Q: What does DFT-HSE06 give for ordered LaHg₀.₇₅Zn₀.₂₅ (P4/mmm) (pressure: 8 GPa)?
A: The average DOS within approximately ±0.2 eV of the Fermi level is 0.760 states/eV per atom.

Task: estimate the DFT-HSE06 result for TaTi2SiC4 (P3m1) (-0.8% uniaxial strain along [0001]).
Answer: wavenumber of the lowest-lying optical phonon at the Brillouin zone centre (negative if imaginary) 84.48 1/cm

Q: What does DD-r2SCANH give for YInGaAlSb₄ (Pm)?
A: The computed smallest valence-to-conduction band gap at the same k-point is 0.979 eV.

Task: estimate the r2SCAN+D3(BJ) result for Ti₃Mo₂ (I4/mmm).
Answer: volume 15.9 Å^3/atom

Task: estimate the HSEsol result for SrAgIn (Imm2).
Answer: computed E_g 0.00 eV

Task: estimate the PET-OMAD-S (machine-learned potential) result for BaMgCd (P-6m2).
Answer: E_form -0.17 eV/atom

Q: What does PBEsol+DMFT give for Al₂ScPd₂ (C2/m) (lattice fixed to that of Mg₂ScPd₂)?
A: The computed E_g is 0.00 eV.

Task: estimate the GFN1-xTB (tight binding) result for AgBrCl (P2₁/m) (remark: doubtful: it relaxed to a cell whose proportions differ from the given one's by over 8%; without LO-TO splitting).
Answer: highest-frequency Γ mode without LO–TO splitting 209 1/cm

Q: What does r2SCAN+D3(BJ)-ATM give for LGSe (I-42d)?
A: The E_form is -1.06 eV/atom.

Q: What does rSCAN give for niobium tetrafluoride (I4/mmm)?
A: The average DOS within approximately ±0.4 eV of the Fermi level is 0.482 states/eV per atom.

Task: estimate the PET-OMat-S (machine-learned potential) result for RbRhF₆ (R-3m) (remark: without LO-TO splitting).
Answer: highest-frequency Γ mode without LO–TO splitting 611 1/cm

Task: estimate the DFT-HSE06 result for Ti₂Rh (I4/mmm) (-3.6% equibiaxial strain in (001)) (remark: doubtful: the average over energy may be far from the value at the Fermi level itself, and can even change the other way).
Answer: average DOS within approximately ±0.2 eV of the Fermi level 0.348 states/eV per atom

Q: What does DFT-r2SCAN give for TaZnAl2 (P4/mmm)?
A: The average DOS within approximately ±0.2 eV of the Fermi level is 0.381 states/eV per atom, the ⟨v_F⟩ is 6.843 10⁵ m/s, the ħω_p (directional average) is 6.185 eV, the free-carrier plasma energy in the ab plane is 6.111 eV, the c-axis unscreened plasma energy is 6.332 eV and the direction-averaged ρλ is 10.69 10⁻¹⁶ Ω m².

Q: What does r2SCAN+rVV10 give for Zr3Se5Te (P3m1)?
A: The E_form is -1.49 eV/atom.

Q: What does DFT (LDA) give for NbNiGe (P4/nmm) (lattice fixed to that of ZrNiGe)?
A: The average DOS within approximately ±0.2 eV of the Fermi level is 0.862 states/eV per atom.

Task: estimate the DFT-PBEsol result for LiIBr₂ (C2/m).
Answer: maximum zone-centre vibrational frequency of the computational cell 238.3 1/cm

Q: What does WC give for ScMo₂B₆ (P6/mmm)?
A: The average DOS within approximately ±0.2 eV of the Fermi level is 0.442 states/eV per atom.

Q: What does revTPSS give for CsAuS (Cmcm)?
A: The computed smallest valence-to-conduction band gap at the same k-point is 2.144 eV.

Task: estimate the DFT (LDA) result for ordered Cs₀.₅Rb₀.₅Te (Pmc2₁) (remark: doubtful: it relaxed to a cell whose proportions differ from the given one's by over 8%).
Answer: polycrystalline longitudinal elastic wave velocity v_l 2.434 km/s, polycrystalline transverse sound velocity 1.221 km/s and Θ_D (elastic) 121.4 K

Q: What does rigid-ion Morse (force field) give for zinc metasilicate (R3c)?
A: The wavenumber of the lowest-lying optical phonon at the Brillouin zone centre (negative if imaginary) is 169.1 1/cm.

Q: What does SevenNet-l3i5 (machine-learned potential) give for NaInAs2O7 (C2)?
A: The bulk modulus is 85 GPa.

Task: estimate the DFT-PBEsol result for Sr₂ZnSeO₆ (Fm-3m).
Answer: E_form -1.89 eV/atom

Task: estimate the DFT-PBEsol result for CdGa₄P₄Se (R3m) (+0.5% strain applied along the [0001] axis) (remark: doubtful).
Answer: orientationally averaged electronic relative permittivity ε_r,∞ 10.44 and static refractive index n(0) averaged over directions 3.231

Q: What does optB88-vdW+SOC give for Zr₂VFe₃ (R-3m) (pressure: 16 GPa)?
A: The magnetic moment per atom is 0.33 μB per atom.